HSE06 at r2SCAN's lattice gives Si on Hf's site next to Sr on Hf's site in monoclinic HfO2 [P21/c] (charge -2, C1 symmetry) an average distance between the defect Si atom and 3 neighboring O atoms of 1.645 angstrom.